Simulation summary

When CsNaSiAs2 (C2/m) is calculated with r2SCAN+rVV10, the theoretical density is 3.81 g/cc and the energy relative to competing phases is 40 meV/atom.
When LiGeO2F (P2_1/m) is calculated with r2SCAN+rVV10, the theoretical density is 4.95 g/cc, the energy relative to competing phases is 49 meV/atom and the atomisation energy per atom is 4.83 eV/atom.
We ran r2SCAN on La2WO6 (C2/c) and found that its theoretical density is 6.87 g/cc, its energy relative to competing phases is 75 meV/atom and its atomisation energy per atom is 6.85 eV/atom.
When Cs3Ga2Mo3Te7 (C2/m) is calculated with r2SCAN+rVV10, the theoretical density is 5.48 g/cc, the energy relative to competing phases is 62 meV/atom, the atomisation energy per atom is 3.63 eV/atom and the N(EF) is 0.08 per eV per atom.
When cassiterite (tin dioxide) is calculated with r2SCAN, the theoretical density is 6.90 g/cc, the energy relative to competing phases is -514 meV/atom and the atomisation energy per atom is 4.85 eV/atom. As measured, it has a density of 6.99 g/cm³ (cassiterite, pure material) and a cohesive energy of 330 kcal/mol (rutile).
When Li2Nb3Ga7O2 (Pmma) is calculated with r2SCAN, the theoretical density is 6.94 g/cc, the energy relative to competing phases is 203 meV/atom, the atomisation energy per atom is 4.25 eV/atom and the N(EF) is 0.31 per eV per atom.
When SrSmMnO4 (I4mm) is calculated with r2SCAN+U, the theoretical density is 6.53 g/cc, the energy relative to competing phases is 35 meV/atom and the N(EF) is 0.15 per eV per atom.
When Si31C (I-43m) is calculated with r2SCAN, the theoretical density is 2.36 g/cc and the atomisation energy per atom is 4.72 eV/atom.
When orthorhombic osmium diboride (Pmmn) is calculated with r2SCAN+rVV10, the theoretical density is 12.88 g/cc, the energy relative to competing phases is -2 meV/atom, the atomisation energy per atom is 7.29 eV/atom and the N(EF) is 0.18 per eV per atom. As measured, it has a density of 12.83 g/cm³ (orthorhombic, theoretical density).
When Cs2VSe3 (C2/m) is calculated with r2SCAN+rVV10, the theoretical density is 4.20 g/cc, the energy relative to competing phases is 14 meV/atom and the atomisation energy per atom is 3.72 eV/atom.
We ran r2SCAN on Ba2YAlO5 (P21/m) and found that its theoretical density is 5.41 g/cc, its energy relative to competing phases is -5 meV/atom and its atomisation energy per atom is 6.24 eV/atom.
We ran r2SCAN+rVV10 on CdIn10SnTe12Se6 (P1) and found that its theoretical density is 5.63 g/cc, its energy relative to competing phases is 78 meV/atom and its atomisation energy per atom is 3.00 eV/atom.